Relaxed structures from a DFT study of C on N's site next to S on N's site in BN (F-43m)

They can include metastable forms, forms that only their symmetry keeps from distorting, and reference structures, such as a clean host or a free molecule. Many lattices were held, and may come from another functional. Learned potentials proposed many of the starting structures, and made any amorphous part.

A supercell with the defect (108 B, 1 C, 106 N and 1 S atoms), relaxed in r2SCAN:
216
Lattice="0 10.8294 0 -10.8294 0 0 0 0 10.8294" pbc="T T T"
B -7.225 0.013 0.009
B -3.608 0.004 0.001
B -0.023 0.031 0.005
B -9.028 1.804 0.002
B -5.41 1.808 0.006
B -1.811 1.811 0
B -7.217 3.602 0.004
B -3.604 3.605 0.002
B -0.005 3.606 0
B -9.025 5.396 0.003
B -5.387 5.388 0.006
B -1.809 5.409 0.002
B -3.604 7.216 0.003
B -0.022 7.217 0.009
B -5.399 9.026 0.001
B -1.808 9.029 0.004
B -7.092 7.101 0.128
B -9.164 9.154 0.129
N -9.947 0.926 0.907
N -6.301 0.919 0.903
N -2.709 0.906 0.904
N -8.122 2.707 0.904
N -4.505 2.71 0.905
N -0.909 2.713 0.904
N -9.929 4.509 0.903
N -6.31 4.503 0.909
N -2.706 4.509 0.904
N -8.114 6.284 0.936
N -4.497 6.306 0.908
N -0.91 6.311 0.904
N -9.978 8.114 0.937
N -6.267 8.098 0.936
N -2.707 8.121 0.904
N -4.509 9.928 0.903
N -0.913 9.933 0.909
C -8.122 9.953 0.929
B -9.02 0.017 1.822
B -5.419 0.003 1.808
B -1.808 0.005 1.809
B -7.217 1.802 1.81
B -3.609 1.806 1.807
B -0.004 1.81 1.804
B -9.025 3.603 1.809
B -5.409 3.604 1.811
B -1.805 3.609 1.806
B -7.214 5.389 1.832
B -3.603 5.409 1.809
B -0.002 5.412 1.808
B -9.028 7.223 1.829
B -5.385 7.213 1.828
B -1.81 7.218 1.81
B -7.225 9.034 1.817
B -3.608 9.026 1.809
B -0.023 9.03 1.835
N -8.122 0.926 2.731
N -4.508 0.905 2.71
N -0.907 0.906 2.711
N -9.93 2.711 2.71
N -6.313 2.709 2.712
N -2.707 2.708 2.709
N -8.121 4.502 2.718
N -4.508 4.51 2.711
N -0.904 4.511 2.708
N -9.931 6.312 2.713
N -6.309 6.308 2.719
N -2.706 6.314 2.711
N -8.123 8.107 2.726
N -4.499 8.12 2.719
N -0.917 8.12 2.721
N -9.947 9.931 2.73
N -6.301 9.928 2.724
N -2.709 9.929 2.71
B -7.217 0.005 3.607
B -3.609 0.003 3.61
B -0.004 0 3.614
B -9.021 1.809 3.614
B -5.412 1.806 3.61
B -1.805 1.805 3.61
B -7.217 3.604 3.615
B -3.608 3.608 3.611
B -0.001 3.608 3.609
B -9.026 5.41 3.614
B -5.41 5.41 3.615
B -1.805 5.412 3.61
B -7.221 7.217 3.615
B -3.605 7.219 3.614
B -0.005 7.218 3.615
B -9.028 9.027 3.609
B -5.41 9.031 3.613
B -1.811 9.026 3.616
N -9.93 0.906 4.515
N -6.313 0.907 4.514
N -2.707 0.904 4.513
N -8.122 2.711 4.516
N -4.51 2.709 4.513
N -0.904 2.708 4.512
N -9.93 4.509 4.512
N -6.314 4.51 4.515
N -2.707 4.511 4.513
N -8.122 6.31 4.517
N -4.509 6.315 4.514
N -0.906 6.314 4.512
N -9.931 8.119 4.516
N -6.314 8.121 4.514
N -2.708 8.121 4.514
N -8.122 9.929 4.512
N -4.505 9.929 4.515
N -0.909 9.928 4.518
B -9.025 0.004 5.407
B -5.409 0.006 5.409
B -1.805 0.002 5.414
B -7.217 1.811 5.409
B -3.608 1.806 5.413
B -0.001 1.804 5.412
B -9.025 3.605 5.409
B -5.412 3.609 5.414
B -1.806 3.608 5.413
B -7.219 5.409 5.411
B -3.609 5.413 5.414
B -0.005 5.409 5.409
B -9.028 7.216 5.409
B -5.411 7.22 5.409
B -1.81 7.218 5.41
B -7.217 9.029 5.406
B -3.604 9.027 5.41
B -0.005 9.025 5.41
N -8.121 0.914 6.306
N -4.508 0.906 6.315
N -0.904 0.904 6.316
N -9.93 2.707 6.314
N -6.314 2.71 6.315
N -2.707 2.708 6.316
N -8.123 4.501 6.306
N -4.512 4.512 6.317
N -0.906 4.51 6.314
N -9.934 6.31 6.308
N -6.315 6.315 6.314
N -2.709 6.315 6.315
N -8.122 8.121 6.313
N -4.501 8.122 6.307
N -0.914 8.12 6.307
N -9.929 9.928 6.314
N -6.31 9.933 6.307
N -2.706 9.929 6.314
B -7.213 0.028 7.193
B -3.603 0.005 7.213
B -0.002 0.003 7.216
B -9.026 1.81 7.214
B -5.41 1.81 7.215
B -1.805 1.806 7.217
B -7.219 3.606 7.214
B -3.609 3.609 7.217
B -0.005 3.604 7.214
B -9.03 5.386 7.19
B -5.412 5.413 7.217
B -1.81 5.41 7.215
B -7.217 7.217 7.198
B -3.606 7.219 7.215
B -0.026 7.215 7.193
B -9.025 9.028 7.2
B -5.387 9.031 7.192
B -1.809 9.027 7.214
N -9.931 0.908 8.117
N -6.309 0.914 8.113
N -2.706 0.906 8.118
N -8.122 2.712 8.115
N -4.509 2.709 8.12
N -0.906 2.708 8.118
N -9.934 4.503 8.114
N -6.315 4.509 8.12
N -2.709 4.51 8.119
N -8.129 6.279 8.083
N -4.509 6.315 8.12
N -0.912 6.311 8.116
N -9.959 8.113 8.087
N -6.285 8.128 8.088
N -2.707 8.121 8.119
N -4.497 9.933 8.11
N -0.91 9.929 8.115
N -8.114 9.961 8.088
B -9.139 7.094 8.898
B -7.092 9.153 8.905
B -9.028 0.024 9.028
B -5.385 0.024 9.017
B -1.81 0.006 9.022
B -7.221 1.81 9.021
B -3.605 1.81 9.024
B -0.005 1.81 9.023
B -9.028 3.605 9.02
B -5.411 3.605 9.024
B -1.81 3.605 9.023
B -7.217 5.394 9.022
B -3.606 5.41 9.023
B -0.026 5.389 9.019
B -5.394 7.218 9.022
B -1.809 7.217 9.022
B -3.604 9.027 9.02
B -0.022 9.034 9.022
N -8.123 0.922 9.912
N -4.499 0.914 9.924
N -0.917 0.916 9.925
N -9.931 2.711 9.924
N -6.314 2.71 9.926
N -2.708 2.709 9.926
N -8.122 4.508 9.926
N -4.501 4.502 9.927
N -0.913 4.503 9.925
N -9.959 6.283 9.918
N -6.285 6.284 9.933
N -2.707 6.314 9.926
S -8.133 8.128 9.932
N -4.504 8.119 9.924
N -0.909 8.121 9.926
N -2.707 9.929 9.926
N -9.978 9.962 9.919
N -6.267 9.961 9.902
